Cs$_2$BiOF$_5$ (space group I4mm, tetragonal) | LDA | E$_f$ -2.22 eV/atom
Mg$_3$HgS$_2$SeTe (space group Cm, monoclinic) | r²SCAN (remark: doubtful) | directionally averaged hole effective mass (harmonic mean) 0.685 m0
NbO (space group Pm-3m, cubic) | PBEsol+DMFT | computed energy gap 0.00 eV; vs observed: band gap 0 eV (NaCl type, a metal, no gap)
RbKNa$_2$MgZn$_3$P$_4$ (space group Cm, monoclinic) | r²SCAN | D$_{calc}$ 3.148 g/cm³ | nearest-neighbor distance averaged over all atoms 2.703 Å | a-axis length 8.278 Å | cell length b 8.342 Å | c lattice constant 8.877 Å | ∠(a, c) of the conventional cell 117.6 degrees
Ca$_2$LaTaO$_6$ (space group C2/m, monoclinic) | MGGAC | directionally averaged hole effective mass (harmonic mean) 2.316 m0
PbSi$_3$C$_3$Sn (space group Pm, monoclinic) | mBEEF | cell volume per atom 15.8 Å^3/atom
LaAg$_2$GeSi (space group I4mm, tetragonal), (001) plane strained biaxially by -1.2% | SevenNet-0 (machine-learned potential) | cell volume per atom 20.4 Å^3/atom
BaSrZnCd$_3$Al$_2$Si$_2$ (space group P1, triclinic) | HSE06 | E$_f$ -0.27 eV/atom